Computed values

r²SCAN+rVV10 predicts that orthorhombic Te2SO7(010) covered by hexagonal Sr(10-10) (remark: this method failed a lab check: work of separation) has an ideal work of separation (W_sep) of 3.37 J m⁻². r²SCAN+rVV10 with HSE06 band edges predicts that the HfO2(010) [Pbca]/cubic Sc4C3(100) heterointerface has a valence band offset ΔE_v (positive if lower in Sc4C3) of -5.26 eV and a conduction band offset ΔE_c (positive if lower in Sc4C3) of -0.22 eV. r²SCAN+rVV10 with HSE06 band edges predicts that In(101) bonded to SiO2(100) (rutile type) has a Schottky barrier Φ_n of 1.88 eV. DFT-r2SCAN predicts that crystalline Pt3Ir on amorphous ZrO2 with 2 O/nm² between them (remark: a learned potential made the glass; this method failed its lab check) has an EWF of 5.401 eV. r²SCAN+rVV10 with HSE06 band edges gives Mo0.75W0.25Se2 on WSTe (remark: this method failed a lab check: barrier for holes) a valence band offset ΔE_v (positive if lower in Mo0.75W0.25Se2) of 0.824 eV. r²SCAN+rVV10 gives orthorhombic Ba3P4(100) covered by tetragonal HfSiO4(110) a closest atomic contact across the interface of 2.56 Å. r²SCAN+rVV10 predicts that tetragonal GeO2(110) covered by hexagonal MoS2(0001) has an ideal work of separation (W_sep) of 0.36 J m⁻², a closest atomic contact across the interface of 3.03 Å and an interface dipole potential step ΔV of -0.08 eV. r²SCAN+rVV10 predicts that monoclinic Lu2SiO5(20-1) covered by orthorhombic TaB(001) (remark: this method failed a lab check: work of separation) has an ideal work of separation (W_sep) of 1.62 J m⁻². DFT-r2SCAN gives HfMn on an a-Al2O3 substrate (remark: a learned potential made the glass; this method failed a lab check: effective work function on HfO₂) an EWF of 3.489 eV. r²SCAN+rVV10 gives trigonal CaMg2Bi2(10-11) covered by orthorhombic Co2Si(101) a closest atomic contact across the interface of 2.40 Å and an interface dipole potential step ΔV of 1.70 eV. r²SCAN+rVV10 predicts that tetragonal GeO2(100) covered by hexagonal Si3N4(11-20) has an ideal work of separation (W_sep) of 1.86 J m⁻², a closest atomic contact across the interface of 1.61 Å and an interface dipole potential step ΔV of 0.73 eV. r²SCAN with HSE06 band edges gives NbB on β-Ga2O3(100) (remark: this method failed its lab check) a Schottky barrier Φ_n of 0.16 eV and a Schottky barrier Φ_p of 4.03 eV. r²SCAN+rVV10 predicts that trigonal La2O3(01-11) covered by cubic LiZn(111) has a closest atomic contact across the interface of 1.81 Å and an interface dipole potential step ΔV of 0.92 eV. DFT-r2SCAN gives Si(111) with an YZn overlayer an interface energy per unit area of -0.89 J m⁻². r²SCAN+rVV10 with HSE06 band edges predicts that hexagonal SrAg5(0001) deposited on tetragonal Ba2TiSi2O8(100) (remark: this method failed a lab check: a barrier's change between two metals on one substrate) has a Schottky barrier Φ_n of 0.96 eV and a Schottky barrier Φ_p of 4.90 eV. r²SCAN+rVV10 predicts that tetragonal Ga2AsP(100) [zincblende (110)] covered by cubic ScAl3(110) (remark: this method failed a lab check: work of separation) has an ideal work of separation (W_sep) of 2.00 J m⁻².